Calculated properties

formula  space group  case  functional  remark  surface energy σ [J/m^2]
YScGe$_2$(110)  Pmc2$_1$  9.4 Å thick film  r2SCAN+SOC  doubtful: it includes the strain energy of another functional's geometry  1.3